Crystal & System & Functional & Remark & Segregation energy from the film's middle (negative if favorable) [eV per Lu] \\
\hline
free-standing wurtzite (P6_3mc) AlN(10$\bar{1}$0) slab with 6 cation layers & dopants in the surface cation layer: 1 Lu for Al in a bare 3×2 cell of 92 Å² & r2SCAN+rVV10 & this method missed its lab check & -1.612 \\